r²SCAN ΔSCF on r²SCAN+rVV10 geometries run on Mo(110), with half a layer of O in threefold hollows (2×1), surface Mo atom (bonded to 2 O and 10 Mo, and to O of the adsorbate; 1.0 Å below the adsorbate-free surface's top heavy atom) beside reacted Ti(OiPr)4 (split into C9H21O3Ti (on Mo and O) and C3H7O (on Mo)), coverage 0.55 per nm² (remark: its lab check passed, but had no case like this; other products may be lower) finished: binding energy of the Mo 3d5/2 photoemission line (zero at the Fermi level, calibrated using one measured line) = 228.38 eV, Mo 3d5/2 binding energy shift relative to the substrate peak = 0.48 eV, Mo 3d5/2 initial-state shift vs. the substrate line = 0.64 eV, core-hole screening contribution to the Mo 3d5/2 BE shift relative to the substrate signal = -0.16 eV